CdCu2GeS2Se2 [Fmm2] was studied in DFT (LDA), where its mean atomic volume equals 20.5 A^3/atom. Rb2AsOF5 [I4mm] (biaxially strained by -1% in the (110) plane) was studied in hybrid DFT (HSE06), where its theoretical direct band gap equals 5.460 eV.